DFT results

Q: What does r2SCAN+rVV10 with HSE06 band edges give for cubic SiGe(110) on top of tetragonal ZnSiAs$_{2}$(110) (remark: not checked against measurements)?
A: The hole barrier from SiGe into ZnSiAs$_{2}$ is 0.48 eV and the electron barrier from ZnSiAs$_{2}$ into SiGe is -0.21 eV.